Calculated properties

According to PBEsol ΔSCF on r²SCAN+rVV10 geometries, a surface Rh atom (bonded to 9 Rh, and to C of the adsorbate; 0.1 Å above the adsorbate-free surface's top heavy atom) beside intact adsorbed pyridine on adsorbate-free Rh(111) (coverage 1.01 × 10¹⁴ cm⁻²) (remark: its lab check passed, but had no case like this) has a Rh 3d5/2 binding energy (referenced to the Fermi level, calibrated to one measured line) of 306.83 eV and a Rh 3d5/2 binding energy shift relative to the substrate peak of -0.39 eV.